First-principles data

NaMg5Ni2O8 (Immm), ion: Mg, by: vacancy, directions: 1 by a learned potential (on structures that it relaxed and DFT didn't) → migration barrier for Mg by vacancies along the easiest path, by a learned potential 2.19 eV